Computed values

## amorphous Ga-Zn-O with Ga:Zn = 1:2, O atom (neighbours Ga at 1.85 Å (which has 4 O), Ga at 1.90 Å (3 O), Zn at 1.94 Å (5 O); 3.06 Å from the defect) at an O vacancy (charge +1; the missing O was bonded to 1 Ga and 3 Zn; nearest metals Ga at 2.0 Å, Zn at 2.2 Å, Zn at 2.3 Å, Zn at 2.7 Å and Zn at 3.3 Å)
r2SCAN results
remark: not checked against measurements; a learned potential made the glass; this form is never the stable one in HSE06
isotropic hyperfine interaction constant of the ¹⁷O nucleus: -62.2 MHz
¹⁷O HFC tensor principal value of least magnitude: -52.8 MHz
principal ¹⁷O HFCC (middle in magnitude): -52.9 MHz
largest-magnitude principal value of the ¹⁷O hyperfine tensor: -80.9 MHz

## amorphous indium gallium zinc oxide with an atomic ratio of In:Ga:Zn = 2:3:1, O atom (neighbours Ga at 1.90 Å (which has 5 O), Ga at 1.94 Å (5 O), Ga at 1.98 Å (5 O), Zn at 2.15 Å (5 O); 2.46 Å from the defect) at interstitial H (charge 0; as H on metal; nearest metals Zn at 1.8 Å, Ga at 2.6 Å, Ga at 2.7 Å, Ga at 2.9 Å and Zn at 3.1 Å)
HSE06 on r²SCAN geometries results
remark: a learned potential made the glass; this form is never the stable one in HSE06
isotropic hyperfine interaction constant of the ¹⁷O nucleus: -37.1 MHz
¹⁷O HFC tensor principal value of least magnitude: -23.0 MHz
principal ¹⁷O HFCC (middle in magnitude): -23.1 MHz
largest-magnitude principal value of the ¹⁷O hyperfine tensor: -65.2 MHz

## amorphous In-Ga-Zn oxide (In:Ga:Zn = 1:1:4), O atom (neighbours Ga at 1.87 Å (which has 4 O), Zn at 1.89 Å (4 O), Zn at 1.96 Å (3 O); 2.84 Å from the defect) at an O vacancy (charge +1; the missing O was bonded to 1 In and 2 Zn; nearest metals Zn at 1.8 Å, In at 1.9 Å, Zn at 1.9 Å, Zn at 2.9 Å and In at 3.0 Å)
HSE06 on r²SCAN geometries results
remark: not checked against measurements; a learned potential made the glass; this form is never the stable one in HSE06
isotropic hyperfine interaction constant of the ¹⁷O nucleus: -26.3 MHz
¹⁷O HFC tensor principal value of least magnitude: -14.3 MHz
principal ¹⁷O HFCC (middle in magnitude): -14.5 MHz
largest-magnitude principal value of the ¹⁷O hyperfine tensor: -50.0 MHz

## amorphous InGaZnO4 (cooled at 3 K/ps), O atom (neighbours Ga at 1.80 Å (which has 3 O), In at 2.16 Å (5 O), In at 2.18 Å (6 O); 2.92 Å from the defect) at an O vacancy (charge +1; the missing O was bonded to 2 In and 1 Ga; nearest metals Ga at 1.7 Å, In at 1.9 Å, In at 2.4 Å, Zn at 3.2 Å and Zn at 3.3 Å)
HSE06 on r²SCAN geometries results
remark: not checked against measurements; a learned potential made the glass; this form is never the stable one in HSE06
isotropic hyperfine interaction constant of the ¹⁷O nucleus: -35.9 MHz
¹⁷O HFC tensor principal value of least magnitude: -23.3 MHz
principal ¹⁷O HFCC (middle in magnitude): -24.0 MHz
largest-magnitude principal value of the ¹⁷O hyperfine tensor: -60.4 MHz

## amorphous indium gallium zinc oxide with an atomic ratio of In:Ga:Zn = 1:3:6, O atom (neighbours Ga at 1.87 Å (which has 4 O), Ga at 1.97 Å (5 O), Ga at 2.01 Å (5 O); 3.34 Å from the defect) at an O vacancy (charge +1; the missing O was bonded to 1 In, 1 Ga and 2 Zn; nearest metals Zn at 1.8 Å, Zn at 1.9 Å, Ga at 2.3 Å, In at 2.5 Å and Zn at 2.8 Å)
HSE06 on r²SCAN geometries results
remark: not checked against measurements; a learned potential made the glass; this form is never the stable one in HSE06
isotropic hyperfine interaction constant of the ¹⁷O nucleus: -42.9 MHz
¹⁷O HFC tensor principal value of least magnitude: -36.0 MHz
principal ¹⁷O HFCC (middle in magnitude): -36.1 MHz
largest-magnitude principal value of the ¹⁷O hyperfine tensor: -56.5 MHz

## amorphous indium gallium zinc oxide with an atomic ratio of In:Ga:Zn = 1:4:1, O atom (neighbours Ga at 1.82 Å (which has 3 O), Zn at 1.88 Å (4 O), Zn at 1.94 Å (4 O); 2.67 Å from the defect) at an O vacancy (charge +1; the missing O was bonded to 3 Ga; nearest metals Ga at 1.8 Å, Ga at 2.0 Å, Ga at 2.2 Å, Zn at 2.9 Å and Ga at 2.9 Å)
LAK on r²SCAN geometries results
remark: not checked against measurements; a learned potential made the glass; it may ionize in a larger cell; this form is never the stable one in HSE06
isotropic hyperfine interaction constant of the ¹⁷O nucleus: -64.2 MHz
¹⁷O HFC tensor principal value of least magnitude: -49.3 MHz
principal ¹⁷O HFCC (middle in magnitude): -49.6 MHz
largest-magnitude principal value of the ¹⁷O hyperfine tensor: -93.7 MHz

## amorphous In-Ga oxide (In:Ga = 1:5), O atom (neighbours Ga at 1.86 Å (which has 4 O), In at 2.12 Å (5 O), In at 2.28 Å (6 O), In at 2.56 Å (6 O); 2.75 Å from the defect) at an O vacancy (charge +1; the missing O was bonded to 2 In and 2 Ga; nearest metals Ga at 2.1 Å, In at 2.2 Å, In at 2.2 Å, Ga at 2.6 Å and Ga at 3.1 Å)
HSE06 on r²SCAN geometries results
remark: not checked against measurements; a learned potential made the glass; this form is never the stable one in HSE06
isotropic hyperfine interaction constant of the ¹⁷O nucleus: -83.8 MHz
¹⁷O HFC tensor principal value of least magnitude: -75.6 MHz
principal ¹⁷O HFCC (middle in magnitude): -76.1 MHz
largest-magnitude principal value of the ¹⁷O hyperfine tensor: -99.6 MHz

## amorphous indium gallium zinc oxide with an atomic ratio of In:Ga:Zn = 1:3:2, O atom (neighbours Ga at 1.86 Å (which has 4 O), In at 2.13 Å (4 O), In at 2.24 Å (6 O); 2.14 Å from the defect) at an O vacancy holding one H (charge 0; as H on metal; the missing O was bonded to 1 In, 1 Ga and 2 Zn; nearest metals Ga at 1.6 Å, Zn at 1.9 Å, In at 2.6 Å, Zn at 2.6 Å and Zn at 3.6 Å)
LAK on r²SCAN geometries results
remark: not checked against measurements; a learned potential made the glass; it may ionize in a larger cell; this form is never the stable one in HSE06
isotropic hyperfine interaction constant of the ¹⁷O nucleus: -69.0 MHz
¹⁷O HFC tensor principal value of least magnitude: -52.0 MHz
principal ¹⁷O HFCC (middle in magnitude): -53.0 MHz
largest-magnitude principal value of the ¹⁷O hyperfine tensor: -101 MHz

## amorphous Ga-Zn-O with Ga:Zn = 1:5, O atom (neighbours Zn at 1.86 Å (which has 3 O), Zn at 1.91 Å (4 O), Zn at 1.97 Å (4 O); 2.17 Å from the defect) at an O vacancy holding one H (charge 0; as H on metal; the missing O was bonded to 1 Ga and 3 Zn; nearest metals Ga at 1.7 Å, Zn at 2.2 Å, Zn at 2.3 Å, Zn at 2.7 Å and Zn at 3.3 Å)
LAK on r²SCAN geometries results
remark: not checked against measurements; a learned potential made the glass; it may ionize in a larger cell; this form is never the stable one in HSE06
isotropic hyperfine interaction constant of the ¹⁷O nucleus: -42.5 MHz
¹⁷O HFC tensor principal value of least magnitude: -24.1 MHz
principal ¹⁷O HFCC (middle in magnitude): -24.5 MHz
largest-magnitude principal value of the ¹⁷O hyperfine tensor: -78.8 MHz

## amorphous In-Ga-Zn oxide (In:Ga:Zn = 4:1:1), O atom (neighbours Zn at 1.94 Å (which has 4 O), Zn at 1.95 Å (4 O), In at 2.10 Å (5 O), In at 2.38 Å (6 O); 2.38 Å from the defect) at interstitial H (charge 0; as H on metal; nearest metals Zn at 2.0 Å, In at 2.2 Å, Zn at 2.6 Å, In at 2.8 Å and In at 3.1 Å)
HSE06 on r²SCAN geometries results
remark: a learned potential made the glass; the structure isn't a minimum in HSE06; this form is never the stable one in HSE06
isotropic hyperfine interaction constant of the ¹⁷O nucleus: -15.4 MHz
¹⁷O HFC tensor principal value of least magnitude: 2.7 MHz
principal ¹⁷O HFCC (middle in magnitude): 2.8 MHz
largest-magnitude principal value of the ¹⁷O hyperfine tensor: -51.6 MHz

## amorphous indium gallium zinc oxide with an atomic ratio of In:Ga:Zn = 2:1:1, O atom (neighbours Ga at 1.92 Å (which has 5 O), In at 2.22 Å (6 O), In at 2.32 Å (6 O), In at 2.39 Å (5 O); 2.55 Å from the defect) at interstitial H (charge 0; as H on metal; nearest metals Ga at 1.9 Å, Zn at 2.6 Å, Ga at 2.7 Å, Ga at 2.8 Å and In at 2.9 Å)
LAK on r²SCAN geometries results
remark: a learned potential made the glass; this form is never the stable one in HSE06
isotropic hyperfine interaction constant of the ¹⁷O nucleus: -11.4 MHz
¹⁷O HFC tensor principal value of least magnitude: -5.0 MHz
principal ¹⁷O HFCC (middle in magnitude): -5.2 MHz
largest-magnitude principal value of the ¹⁷O hyperfine tensor: -24.0 MHz

## amorphous indium gallium zinc oxide with an atomic ratio of In:Ga:Zn = 3:1:2, O atom (neighbours Ga at 1.91 Å (which has 4 O), Zn at 2.05 Å (4 O), Zn at 2.09 Å (4 O), In at 2.22 Å (4 O); 3.13 Å from the defect) at an O vacancy (charge +1; the missing O was bonded to 2 In and 1 Ga; nearest metals Ga at 1.7 Å, In at 2.1 Å, In at 2.4 Å, Ga at 3.4 Å and Zn at 3.5 Å)
LAK on r²SCAN geometries results
remark: not checked against measurements; a learned potential made the glass; this form is never the stable one in HSE06
isotropic hyperfine interaction constant of the ¹⁷O nucleus: -48.2 MHz
¹⁷O HFC tensor principal value of least magnitude: -40.4 MHz
principal ¹⁷O HFCC (middle in magnitude): -40.5 MHz
largest-magnitude principal value of the ¹⁷O hyperfine tensor: -63.8 MHz

## amorphous Ga-Zn-O with Ga:Zn = 2:1, O atom (neighbours Ga at 1.80 Å (which has 3 O), Ga at 1.87 Å (4 O), Ga at 2.05 Å (5 O); 5.49 Å from the defect) at an O vacancy holding one H (charge 0; as H on metal; the missing O was bonded to 2 Ga and 1 Zn; nearest metals Zn at 1.6 Å, Ga at 1.9 Å, Ga at 2.2 Å, Zn at 3.3 Å and Zn at 3.6 Å)
HSE06 on r²SCAN geometries results
remark: not checked against measurements; a learned potential made the glass; this form is never the stable one in HSE06
isotropic hyperfine interaction constant of the ¹⁷O nucleus: -36.5 MHz
¹⁷O HFC tensor principal value of least magnitude: -24.4 MHz
principal ¹⁷O HFCC (middle in magnitude): -24.8 MHz
largest-magnitude principal value of the ¹⁷O hyperfine tensor: -60.4 MHz

## amorphous Ga2O3, O atom (neighbours Ga at 1.82 Å (which has 3 O), Ga at 1.87 Å (5 O), Ga at 1.93 Å (5 O); 6.1 Å from the defect) at an O vacancy holding one H (charge 0; as H on metal; the missing O was bonded to 3 Ga; nearest metals Ga at 1.8 Å, Ga at 1.8 Å, Ga at 1.9 Å, Ga at 3.1 Å and Ga at 3.7 Å)
r2SCAN results
remark: not checked against measurements; a learned potential made the glass; this form is never the stable one in HSE06
isotropic hyperfine interaction constant of the ¹⁷O nucleus: -62.2 MHz
¹⁷O HFC tensor principal value of least magnitude: -51.6 MHz
principal ¹⁷O HFCC (middle in magnitude): -51.9 MHz
largest-magnitude principal value of the ¹⁷O hyperfine tensor: -83.2 MHz

## amorphous indium gallium zinc oxide with an atomic ratio of In:Ga:Zn = 2:1:3, O atom (neighbours Zn at 2.01 Å (which has 4 O), In at 2.10 Å (5 O), In at 2.12 Å (3 O); 2.85 Å from the defect) at an O vacancy (charge +1; the missing O was bonded to 1 In and 2 Zn; nearest metals In at 1.4 Å, Zn at 2.5 Å, Zn at 2.8 Å, In at 3.0 Å and Zn at 3.2 Å)
HSE06 on r²SCAN geometries results
remark: not checked against measurements; a learned potential made the glass; this form is never the stable one in HSE06
isotropic hyperfine interaction constant of the ¹⁷O nucleus: -70.7 MHz
¹⁷O HFC tensor principal value of least magnitude: -57.1 MHz
principal ¹⁷O HFCC (middle in magnitude): -57.6 MHz
largest-magnitude principal value of the ¹⁷O hyperfine tensor: -97.3 MHz

## amorphous indium gallium zinc oxide with an atomic ratio of In:Ga:Zn = 3:1:1, O atom (neighbours Ga at 1.83 Å (which has 3 O), In at 2.10 Å (6 O), In at 2.21 Å (5 O); 3.01 Å from the defect) at an O vacancy (charge +1; the missing O was bonded to 2 In, 1 Ga and 1 Zn; nearest metals Ga at 1.6 Å, In at 2.2 Å, In at 2.3 Å, Zn at 2.6 Å and Ga at 3.2 Å)
HSE06 on r²SCAN geometries results
remark: not checked against measurements; a learned potential made the glass; the structure isn't a minimum in HSE06; it may ionize in a larger cell; this form is never the stable one in HSE06
isotropic hyperfine interaction constant of the ¹⁷O nucleus: -45.5 MHz
¹⁷O HFC tensor principal value of least magnitude: -36.8 MHz
principal ¹⁷O HFCC (middle in magnitude): -37.1 MHz
largest-magnitude principal value of the ¹⁷O hyperfine tensor: -62.7 MHz

## amorphous In-Ga-Zn oxide (In:Ga:Zn = 1:2:1), O atom (neighbours Zn at 1.96 Å (which has 5 O), In at 2.06 Å (4 O), In at 2.10 Å (6 O); 3.04 Å from the defect) at an O vacancy holding one H (charge 0; as H on metal; the missing O was bonded to 2 In and 1 Ga; nearest metals Zn at 1.7 Å, Ga at 1.9 Å, In at 2.4 Å, In at 2.5 Å and In at 3.8 Å)
r2SCAN results
remark: not checked against measurements; a learned potential made the glass; it may ionize in a larger cell; this form is never the stable one in HSE06
isotropic hyperfine interaction constant of the ¹⁷O nucleus: -13.0 MHz
¹⁷O HFC tensor principal value of least magnitude: -7.1 MHz
principal ¹⁷O HFCC (middle in magnitude): -7.2 MHz
largest-magnitude principal value of the ¹⁷O hyperfine tensor: -24.5 MHz

## amorphous indium gallium zinc oxide with an atomic ratio of In:Ga:Zn = 2:1:2, O atom (neighbours Ga at 1.87 Å (which has 4 O), Ga at 1.89 Å (4 O), Zn at 1.94 Å (4 O); 2.47 Å from the defect) at an O vacancy (charge +1; the missing O was bonded to 1 In, 1 Ga and 1 Zn; nearest metals Ga at 1.7 Å, Zn at 1.9 Å, In at 2.1 Å, Zn at 3.3 Å and In at 3.4 Å)
LAK on r²SCAN geometries results
remark: not checked against measurements; a learned potential made the glass; this form is never the stable one in HSE06
isotropic hyperfine interaction constant of the ¹⁷O nucleus: -68.5 MHz
¹⁷O HFC tensor principal value of least magnitude: -59.5 MHz
principal ¹⁷O HFCC (middle in magnitude): -59.9 MHz
largest-magnitude principal value of the ¹⁷O hyperfine tensor: -86.0 MHz

## amorphous Ga-Zn-O with Ga:Zn = 1:1, O atom (neighbours Ga at 1.82 Å (which has 3 O), Ga at 1.88 Å (4 O), Zn at 2.04 Å (4 O); 3.07 Å from the defect) at an O vacancy (charge +1; the missing O was bonded to 2 Ga and 1 Zn; nearest metals Ga at 1.9 Å, Zn at 2.2 Å, Ga at 2.9 Å, Ga at 3.0 Å and Ga at 3.6 Å)
r2SCAN results
remark: not checked against measurements; a learned potential made the glass; this form is never the stable one in HSE06
isotropic hyperfine interaction constant of the ¹⁷O nucleus: -45.1 MHz
¹⁷O HFC tensor principal value of least magnitude: -28.6 MHz
principal ¹⁷O HFCC (middle in magnitude): -29.3 MHz
largest-magnitude principal value of the ¹⁷O hyperfine tensor: -77.4 MHz

## amorphous In-Zn oxide (In:Zn = 1:5), O atom (neighbours Zn at 1.89 Å (which has 4 O), Zn at 1.93 Å (4 O), In at 2.09 Å (5 O); 3.3 Å from the defect) at an O vacancy (charge +1; the missing O was bonded to 3 In; nearest metals In at 2.0 Å, In at 2.0 Å, In at 2.2 Å, Zn at 3.2 Å and Zn at 3.2 Å)
LAK on r²SCAN geometries results
remark: not checked against measurements; a learned potential made the glass; it may ionize in a larger cell; this form is never the stable one in HSE06
isotropic hyperfine interaction constant of the ¹⁷O nucleus: -36.8 MHz
¹⁷O HFC tensor principal value of least magnitude: -26.0 MHz
principal ¹⁷O HFCC (middle in magnitude): -26.5 MHz
largest-magnitude principal value of the ¹⁷O hyperfine tensor: -57.9 MHz

## amorphous In-Ga-O with In:Ga = 1:1, O atom (neighbours In at 2.10 Å (which has 7 O), In at 2.10 Å (5 O), In at 2.17 Å (4 O), In at 2.28 Å (7 O); 2.95 Å from the defect) at an O vacancy (charge +1; the missing O was bonded to 3 In and 1 Ga; nearest metals Ga at 2.1 Å, In at 2.1 Å, In at 2.3 Å, In at 2.5 Å and Ga at 3.3 Å)
LAK on r²SCAN geometries results
remark: not checked against measurements; a learned potential made the glass; this form is never the stable one in HSE06
isotropic hyperfine interaction constant of the ¹⁷O nucleus: -68.0 MHz
¹⁷O HFC tensor principal value of least magnitude: -57.4 MHz
principal ¹⁷O HFCC (middle in magnitude): -57.6 MHz
largest-magnitude principal value of the ¹⁷O hyperfine tensor: -88.8 MHz

## amorphous In-Zn oxide (In:Zn = 2:1), O atom (neighbours Zn at 1.98 Å (which has 4 O), Zn at 2.03 Å (5 O), In at 2.21 Å (6 O), In at 2.30 Å (5 O); 2.4 Å from the defect) at interstitial H (charge 0; as H on metal; nearest metals Zn at 1.7 Å, In at 2.3 Å, Zn at 2.4 Å, Zn at 2.6 Å and In at 3.2 Å)
HSE06 on r²SCAN geometries results
remark: a learned potential made the glass; the structure isn't a minimum in HSE06; this form is never the stable one in HSE06
isotropic hyperfine interaction constant of the ¹⁷O nucleus: -23.4 MHz
¹⁷O HFC tensor principal value of least magnitude: -7.4 MHz
principal ¹⁷O HFCC (middle in magnitude): -7.9 MHz
largest-magnitude principal value of the ¹⁷O hyperfine tensor: -55.1 MHz

## amorphous In-Ga-O with In:Ga = 3:1, O atom (neighbours Ga at 1.90 Å (which has 3 O), In at 2.14 Å (5 O), In at 2.23 Å (6 O), In at 2.49 Å (6 O); 2.81 Å from the defect) at an O vacancy (charge +1; the missing O was bonded to 2 In and 1 Ga; nearest metals Ga at 2.0 Å, In at 2.3 Å, In at 2.4 Å, Ga at 2.9 Å and In at 3.5 Å)
HSE06 on r²SCAN geometries results
remark: not checked against measurements; a learned potential made the glass; it may ionize in a larger cell; this form is never the stable one in HSE06
isotropic hyperfine interaction constant of the ¹⁷O nucleus: -72.7 MHz
¹⁷O HFC tensor principal value of least magnitude: -66.6 MHz
principal ¹⁷O HFCC (middle in magnitude): -67.0 MHz
largest-magnitude principal value of the ¹⁷O hyperfine tensor: -84.3 MHz

## amorphous indium gallium zinc oxide with an atomic ratio of In:Ga:Zn = 5:1:6, O atom (neighbours Zn at 1.98 Å (which has 4 O), Zn at 1.99 Å (5 O), Zn at 2.04 Å (4 O), In at 2.20 Å (5 O); 2.46 Å from the defect) at interstitial H (charge 0; as H on metal; nearest metals Zn at 1.7 Å, In at 2.5 Å, Zn at 3.1 Å, In at 3.1 Å and In at 3.3 Å)
HSE06 on r²SCAN geometries results
remark: a learned potential made the glass; the structure isn't a minimum in HSE06; this form is never the stable one in HSE06
isotropic hyperfine interaction constant of the ¹⁷O nucleus: -36.2 MHz
¹⁷O HFC tensor principal value of least magnitude: -17.3 MHz
principal ¹⁷O HFCC (middle in magnitude): -17.6 MHz
largest-magnitude principal value of the ¹⁷O hyperfine tensor: -73.8 MHz